First-principles data

Compound & Case & Theory & Remark & Result \\
\hline
c-Si & complex formed by substitutional Pt and an interstitial O atom, charge -1, Cs symmetry, local vibrational mode: the 2nd highest of 2, mostly of atoms other than the defect's O & HSE06 at r2SCAN's lattice & - & harmonic wavenumber (64-site cell, one k-point) 597 cm-1 \\
low-cristobalite SiO₂(101) (single-silanol coverage: 4.9 nm⁻²) & band of the skeletal bend at C bonded to three C and N (mixed with the skeletal bend at Mo bonded to three N and O; rock of CH3 bonded to C; the 2nd highest in wavenumber of 3 such; one mode per cell) at the reacting site after the step O-H* + Mo(NtBu)2(NMe2)2 → O-Mo(NtBu)2(NMe2)* + HNMe2, 1.6 nm² cell & r2SCAN+rVV10 & such values missed their lab check in r2SCAN+rVV10; the product may have lower forms & harmonic wavenumber 467 cm-1; harmonic wavenumber with D in place of H 418 cm-1 \\